| compound | space group | functional | remark | result |
|---|---|---|---|---|
| Hf5Sb3 | Pnma | r2SCAN | - | D(E_F) with spin-orbit interaction 0.63 per eV per atom |
| CeIrGaH | P4/nmm | r2SCAN | - | D(E_F) with spin-orbit interaction 0.66 per eV per atom |
| YPtCu | Cmcm | r2SCAN | - | D(E_F) with spin-orbit interaction 0.43 per eV per atom; cohesion energy calculated with SO coupling 5.22 eV per atom |
| Zr4CuSnC2 | P-6m2 | r2SCAN | - | D(E_F) with spin-orbit interaction 0.77 per eV per atom |
| Ti8WGa2 | C2/m | r2SCAN | - | D(E_F) with spin-orbit interaction 0.85 per eV per atom |
| K3YOs2O9 | P-3m1 | r2SCAN | - | D(E_F) with spin-orbit interaction 0.26 per eV per atom; cohesion energy calculated with SO coupling 5.11 eV per atom |
| Y6Ag5Sn | Immm | r2SCAN | - | D(E_F) with spin-orbit interaction 0.60 per eV per atom |
| CaAu2Ga | R-3m | r2SCAN | - | D(E_F) with spin-orbit interaction 0.40 per eV per atom |
| Ti4BBi2 | I4/m | r2SCAN | - | D(E_F) with spin-orbit interaction 0.55 per eV per atom |
| CaLa3Au2 | Pmc2_1 | r2SCAN | - | D(E_F) with spin-orbit interaction 0.97 per eV per atom |
| SrPd5Te2 | Immm | r2SCAN | - | D(E_F) with spin-orbit interaction 0.54 per eV per atom |
| Ba3In2Sn4 | C2/m | r2SCAN | - | D(E_F) with spin-orbit interaction 0.13 per eV per atom |
| LaPt3Au9 | C2/m | r2SCAN | - | D(E_F) with spin-orbit interaction 0.26 per eV per atom |
| NbWMo2 | P4/mmm | r2SCAN | - | D(E_F) with spin-orbit interaction 0.41 per eV per atom |
| LaWN3 | P4mm | r2SCAN | - | D(E_F) with spin-orbit interaction 0.06 per eV per atom; cohesion energy calculated with SO coupling 6.35 eV per atom |
| AuSb3 | Cmmm | r2SCAN+rVV10 | - | D(E_F) with spin-orbit interaction 0.45 per eV per atom |
| Sc8Ni2Pt | C2/m | r2SCAN | - | D(E_F) with spin-orbit interaction 0.67 per eV per atom; cohesion energy calculated with SO coupling 4.68 eV per atom |
| Na2Sr2Tl | I4/mmm | r2SCAN | - | D(E_F) with spin-orbit interaction 0.57 per eV per atom |
| Hf2Ga | P6_3/mmc | r2SCAN | - | D(E_F) with spin-orbit interaction 0.88 per eV per atom |
| Zr3Ir2PdZnIn2 | Amm2 | r2SCAN | - | D(E_F) with spin-orbit interaction 0.62 per eV per atom |
| TaPt7 | C2/m | r2SCAN | - | D(E_F) with spin-orbit interaction 0.70 per eV per atom; cohesion energy calculated with SO coupling 5.86 eV per atom |
| HfMnCu4 | F-43m | r2SCAN | - | D(E_F) with spin-orbit interaction 0.62 per eV per atom; cohesion energy calculated with SO coupling 4.27 eV per atom |
| Mg3Au4Al2 | C2/m | r2SCAN | - | D(E_F) with spin-orbit interaction 0.28 per eV per atom |
| Ba3Tm2ReO9 | P-3m1 | r2SCAN | 4f levels left out | D(E_F) with spin-orbit interaction 0.14 per eV per atom |